Computed values

amorphous In-Ga oxide (In:Ga = 1:5), In atom (bonded to 5 O; to 4 O without the defect; 3.26 Å from the defect) at an O vacancy (charge +2; the missing O was bonded to 1 In and 2 Ga; nearest metals In at 1.9 Å, Ga at 2.0 Å, Ga at 2.6 Å, Ga at 2.7 Å and In at 3.3 Å); LAK on r2SCAN geometries (remark: such values missed their lab check, which had only other elements; a learned potential made the glass; includes a lasting rearrangement of the glass); nuclear quadrupole interaction constant C_Q(¹¹⁵In) -239 MHz
reconstructed a-Al2O3 surface with OH, further modified with 7.2 HF per nm², recoil ejection of AlF2 from the surface, kick along the outward normal to the group AlF2 as a whole, which has 1 Al-O and 2 Al-F bonds to the surface and whose Al lies 1.99 Å below the highest atom, 1.11 nm² cell at 0 K, one trajectory after a recoil of 11.28 eV, the departing fragment being the kicked atoms with any ligands that hung on them, less any that have broken away; r2SCAN molecular dynamics (remark: may be off, as the trajectory didn't conserve energy well; a learned potential made the glass); Δz(t = 10.3 fs) of the outgoing fragment 0.58 Å; Δz(t = 19.3 fs) of the outgoing fragment 1.03 Å; Δz(t = 31.3 fs) of the outgoing fragment 1.53 Å; Δz(t = 46.3 fs) of the outgoing fragment 2.04 Å; Δz(t = 62.8 fs) of the outgoing fragment 2.50 Å; Δz(t = 82.3 fs) of the outgoing fragment 3.01 Å
the reaction C2H5* → C2H4* + H* on Al-terminated Al3Ta(110) precovered with 4.3 C2H5 per nm², 1.4 nm² cell; RPBE//rev-vdW-DF2; activation barrier relative to the adsorbed reactant 1.25 eV; Ea,rev (from separately adsorbed products) 1.49 eV
(Zn, Hf) co-doped layered hexagonal AlN with 8.33% Zn and 8.33% Hf on the cation sites, layers held flat, clamped to the wurtzite phase's (0001) plane at +2% biaxial strain, one quasi-random Al40Zn4Hf4N48 cell; r2SCAN+rVV10; average volume per cation 19.88 Å^3; axial ratio 1.369; mean of the two in-plane normal stresses (positive in tension) -16.2 GPa
oxidation of the Ge–Sn bond in the GeSn cluster model GeF3-SnH3 by HO2⁻ in water, 3 further explicit waters, etchant at 1 mol/L, multistep oxidation; ωB97M-V/C-PCM//B3LYP-D4 (remark: this method missed its lab check; no saddle was found, so a constrained structure stands in for it); ΔG of TS2 vs. separated reactants (Ge–O formation, 25 °C) 12.5 kJ/mol
Al at the Cu(111)/α-Al2O3(0001) coincidence interface with O-terminated α-Al2O3, one solute atom per 0.72 nm², matched at 13:4 surface cells, rotated by 13.9°, Al2O3 strained by -4.2% and -4.2%; r²SCAN (remark: not checked against measurements; an idealized interface, with no sites tried inside the Al2O3; a lower, rearranged form isn't counted; it has slipped into the other material's first layer; the host has moments that may be an artifact); segregation energy at the most stable site, relative to a substitutional site in bulk Cu (negative = favorable segregation) -5.19 eV
a-InGaZnO (In:Ga:Zn = 1:4:1), Ga atom (bonded to 4 O; to 5 O without the defect; 2.02 Å from the defect) at an O vacancy (charge 0; the missing O was bonded to 1 In and 2 Ga; nearest metals Ga at 1.3 Å, In at 1.9 Å, Ga at 2.0 Å, Zn at 3.3 Å and Ga at 3.4 Å); r²SCAN (remark: such values missed their lab check; a learned potential made the glass); ⁷¹Ga quadrupolar coupling constant C_Q -22.2 MHz; asymmetry parameter η of the electric field gradient tensor 0.81
hydroxylated (-111) face of monoclinic-phase ZrO2 bearing 4.5 bridging OH groups per square nanometer, surface Zr atom (bonded to 6 O, and to N of the adsorbate; 1.5 Å below the adsorbate-free surface's top heavy atom; one of 2 alike) beside intact adsorbed HfCp(NMe2)3, coverage 0.75 per nm²; PBEsol ΔSCF on r2SCAN+rVV10 geometries (remark: its lab check passed, but had no case like this; partly dissociated, with a bond stretched by over 18%; its calibration, in a metal, may not carry over; at best metastable, as a reacted form is lower; a bond of the surface opens; less sure, as electrons probably drifted into a level that the hole pulls down; less sure for a transition metal in a compound); BE(Zr 3d5/2) relative to E_vac of the surface prior to adsorption (single-line experimental calibration) 185.74 eV
HfO2 [Pca2_1], Mg dopant on a Hf site (Mg_Hf), charge -1, spin 1/2, about C1 symmetry, nucleus: O with 3 Hf at 2.05 to 2.14 Å, 2.83 Å from the atom with the most spin; DD-PBE0 on HSE06 geometries (remark: this charge is never the stable one; the electron may be partly the host's own); isotropic ¹⁷O HFCC -3.15 MHz; A_dip(¹⁷O) (A∥ = A_iso + 2A_dip) -3.25 MHz; ¹⁷O quadrupolar coupling constant CQ -1.11 MHz; Voronoi spin population of the atom 0.016 electrons
one Re atom on free-standing monolayer GaS with one S vacancy in the upper face; rev-vdW-DF2 on r2SCAN+rVV10 geometries (remark: the same calculation in r2SCAN+rVV10 missed its lab check); E_sheet + E_free atom − E_sheet+atom at the most stable site 6.33 eV; energy of the lowest-energy site referenced to the adatom on the pristine sheet -6.06 eV
(2 1 1) Rh surface [Fm-3m], 15.5 Å slab, relaxed in the 1×1 cell, cut between atomic planes 0.78 Å apart, for the Rh atom 2.21 Å below the outermost atom; r²SCAN (remark: r2SCAN probably overstates the clean faces' magnetism); outward displacement from the ideal bulk position -0.03 Å; in-plane displacement from the bulk position 0.00 Å; Bader charge 0.04 e; minimum Rh-Rh distance 2.588 Å
diffusion of the pair of substitutional S and a vacancy on Si sites along the coincidence interface of tetragonal MoSi2(110) with bcc Ta(110), matched at 3:7 surface cells, rotated by 24.7°, Ta strained by 1.4% and -3.1%; r²SCAN (remark: this method missed its lab check; an idealized interface); energy of the defect at the boundary minus that of the same defect in bulk MoSi2 -1.48 eV
a-InGaZnO (In:Ga:Zn = 1:1:4), O atom (neighbours Zn at 1.96 Å (which has 4 O), Zn at 2.00 Å (4 O), In at 2.13 Å (5 O), In at 2.19 Å (5 O)), defect-free, quenched sample 5; r²SCAN (remark: not checked against measurements; a learned potential made the glass); O 1s XPS binding energy shift (initial-state approximation) referenced to the mean of all O sites in the defect-free film -0.14 eV
initially bare Si0.5Ge0.5(100), with buckled dimers (p(2×2)), after adsorbing 8.2 H per nm², removal of one surface atom as GeH2(g), 1.23 nm² cell; HSE06//r2SCAN+rVV10 (remark: not checked against measurements; a rebuilt layer, which a real surface needn't reach; an upper bound; one random arrangement of the alloy); ΔE_rem (minimum over sites found, any ligands supplied by the surface) 3.87 eV
a free-standing (101) film of 4 cation layers cut from polar orthorhombic (Pca21) Hf0.5Zr0.5O2, polar axis c, Hf and Zr in alternate planes, 1×2 cell, with 1 × (O²⁻ added on the positive face and O²⁻ taken off on the negative face) per 74 Å² cell; one-shot HSE06 on r2SCAN+rVV10 orbitals and geometries (remark: not checked against measurements; it may have no barrier to the lower form; only metastable; the k-mesh can miss a band edge); electron affinity E_vac − EC on the side with positive bound polarization charge 2.39 eV; electron affinity (negative polarization face) 2.37 eV
O interstitial close to the Ge(001)/Al2O3 interface, 0.1 Å into the amorphous Al2O3 from interface 2, the lower (001) face of Ge against Al2O3, bonded to 1 Al + 2 Ge at charge 0, bonded to 2 Ge at charge -2; HISS (remark: one site in one model; includes a wider rearrangement of the stack; its rebonding leaves an atom further out short of a bond; the defect moves or rebonds away from this site; not converged with the cell's size; the same calculation in HSE06 missed its lab check); U_eff (q = -1) -1.70 eV